## Ti3In in Fm-3m, neutral N interstitial, 32-atom cell
PBEsol results
remark: doubtful
total spin moment per cell: 10.5 μ_B

## RuCoPbO6 in P312, neutral H interstitial, 27-atom cell
PBEsol+DMFT results
largest persistent d-electron local moment in the paramagnet: 1.545 μ_B
max. instantaneous d moment: 2.172 μ_B

## RhTe6Br3 in R-3c, Se substituting for Te, 4.17% Se
rVV10 results
calculated widest gap in the density of states around E$_{F}$: 0.866 eV
calculated HOMO-LUMO energy gap ΔE$_{HL}$: 0.866 eV

## Ti2Ru3Ga in P-3m1, In substituting for Ga, 1 in 6
HSE06 results
substitution energy: 1.25 eV

## Br$_{2}$Mn in P6$_{3}$mc, no. 186, sheet, 3 monolayers
LDA results
magnetic moment per atom: 1.67 Bohr magnetons per atom

## HfZr2NbN4 in R3m
PBEsol results
heat of formation: -1.73 eV atom⁻¹

## FeK$_{2}$O$_{6}$Ru in R-3m, no. 166
PBEsol+DMFT results
largest persistent d-electron local moment in the paramagnet: 3.685 μ_B
max. instantaneous d moment: 3.865 μ_B

## GaB3N3P in P3m1
PET-OMAD-S (machine-learned potential) results
compression modulus: 232 GPa

## AsCdGeP in Cc, no. 9, Si substituting for P (Si$_\text{P}$), 1 out of 8
MACE-MPA-0+D3(BJ) (machine-learned potential) results
substitution energy: 0.83 eV

## Mo3MnGa2C2 in P3m1, (11-20) surface, 6.0 Å film
PBEsol results
density of electronic states g(E) within roughly 0.2 eV on either side of the Fermi level: 0.802 states/eV per atom
spin polarization near E$_{F}$: -5.83 %
highest spin moment of any atom: 2.434 μ_B

## CHf$_{2}$N$_{2}$V in P3m1, no. 156, (11-20) slab, 9.4 Å slab
PBEsol results
WF: 3.34 eV

## AuGaPd$_{2}$Sc$_{4}$ in R-3m, no. 166, (10-10) slab, 6.7 Å slab
HSE06 results
calculated band gap: 0.00 eV

## Bi$_{2}$PtSr$_{6}$ in P-62m, no. 189, K substituting for Sr (K$_\text{Sr}$) (11-fold site), 1 out of 18
PBEsol results
substitution energy: 0.58 eV

## AgAl in Pmmn, no. 59, (001) slab, 18.9 Å slab
TM results
WF: 4.09 eV

## Ag$_{5}$BiMg$_{4}$ in P4/mmm, no. 123, (110) slab, 4.8 Å slab
HLE17 results
WF: 4.27 eV

## YScHf2P4 in P2/m, neutral N interstitial, 32-atom cell
r2SCAN results
density of electronic states g(E) within roughly 0.4 eV on either side of the Fermi level: 0.297 states/eV per atom

## Ag$_{3}$Te in I4/mmm, no. 139, (100) slab, 6.4 Å slab
r2SCAN results
γ$_{surf}$: 0.54 J m-2

## CaLaAuCu in F-43m, neutral La-on-Au antisite, 32-atom cell
HSE06 results
density of electronic states g(E) within roughly 0.4 eV on either side of the Fermi level: 0.609 states/eV per atom

## Ta2C in P-31m, (10-10) surface, 7.8 Å film
r2SCAN results
γ$_{surf}$: 3.51 J m-2

## In$_{3}$LaMgSr$_{3}$ in R3m, no. 160
HSE06 results
remark: doubtful: it includes the strain energy of another functional's geometry
energy of mixing ΔE$_{mix}$ (reference states: La$_{4}$MgIn$_{3}$ and Sr$_{4}$MgIn$_{3}$, both in space group R-3m): 13.68 meV per atom

## O$_{2}$Pt in Pa-3, no. 205, (001) slab, 7.4 Å slab
vdW-DF3-opt2 results
remark: doubtful: it includes the strain energy of another functional's geometry
γ$_{surf}$: 1.76 J m-2

## Cs$_{2}$SSr$_{2}$Te$_{2}$ in C2/m, no. 12
BEEF-vdW results
atomic volume: 49.0 A^3/atom

## CdIn$_{2}$S$_{2}$Se$_{2}$ in C2, no. 5, Pb substituting for In (Pb$_\text{In}$) (site 1 of 2), 1 out of 10
r²SCAN+rVV10 results
total spin moment per cell: 1 μ_B
highest spin moment of any atom: 0.169 μ_B

## S$_{2}$Se$_{2}$V$_{5}$ in C2/m, no. 12
MACE-MPA-0 (machine-learned potential) results
heat of formation: -0.75 eV atom⁻¹